DFT results

crystal; system; functional; remark; result
hydroxylated (101) surface of α-cristobalite SiO₂, 4.9 OH nm⁻², all single silanols; "reaction O-Mo(NtBu)2(NMe2)* + H2O + H2O → O-Mo(NtBu)2(OH)* + HNMe2 + H2O (co-reactant's ligand exchange; following O-H* + Mo(NtBu)2(NMe2)2 → O-Mo(NtBu)2(NMe2)* + HNMe2; the grafted Mo is bonded to one O of the surface), 1.63 nm² slab cell"; rev-vdW-DF2//r2SCAN+rVV10; not checked against measurements; "coadsorption energy Eco-ads of both molecules before they react, negative if bound -0.62 eV; net reaction energy including product desorption, from separated reactants to separated products 0.25 eV; energy of reaction from isolated reactants to isolated products, at the best site identified 0.01 eV; E(adsorbed products) − E(separated reactants), before desorption -1.27 eV; desorption energy E_des of both volatile products 1.53 eV"
H-terminated Si(100)-(2×1), one H per dimer atom; "etch step (*Si)SiF3 + HF(g) + HF(g) → *SiH + HF(g) + SiF4(g) (HF breaking the last Si-Si back bond, with a second HF as the proton's relay; once the site has reacted with 2 HF), lateral cell area of 1.18 nm²"; ωB97M-V//r2SCAN+rVV10 with a CCSD(T) cluster correction; not checked against measurements; "initial-state coadsorption energy E_coads for both molecules (negative values indicate binding) -0.63 eV; reaction energy ΔE = E(separated products) − E(separated reactants) -1.54 eV; energy of the adsorbed products relative to the separated reactants, before desorption -1.99 eV; desorption energy (E_des) of both product molecules 0.46 eV"